First-principles data

At the r²SCAN level, V12IrSi3 in Pmmm shows a shear modulus G of 105 GPa, an E-modulus of 271 GPa, a Poisson's ratio (μ) of 0.29, a ρ_calc of 7.11 g/cm^3, a bulk modulus of 218 GPa and an elastic anisotropy index Aᵁ of 0.03.